Simulation summary

AlB₃N₄ [Pm], uniaxially strained by +1% along [100] by GW (G₀W₀@PBEsol) -> calculated band gap 4.3 eV
AlBNAs [P3m1] by r2SCAN+rVV10 -> calculated band gap 0.0 eV
Hg₃SSeTe [P3m1] by PBE0 (remark: doubtful: the k-mesh, or the interpolation on it, may be too coarse) -> calculated band gap 0.7 eV
ordered Sn₀.₅Ge₀.₅Se₂ [P3̄m1] by r2SCAN+rVV10 -> calculated band gap 0.3 eV
SrFe₂P₂ [I4/mmm], lattice fixed to that of SrFe₂As₂ by GGA-PBEsol -> calculated band gap 0.0 eV; vs experimental value: unstrained SrFe2P2 (I4/mmm): band gap 0 eV (a metal, no gap)
Sn4PbGeTe6 [C2/m] by HSEsol -> calculated band gap 0.4 eV
S [P3221] by HSE -> calculated band gap 2.8 eV; vs experimental value: S (native sulfur, Fddd): band gap 2.6 eV (approximate)
SiC (carborundum) [P6₃mc] by GGA-PBE -> calculated band gap 2.0 eV; vs experimental value: SiC (6H, P63mc): band gap 2.9 eV (298 K)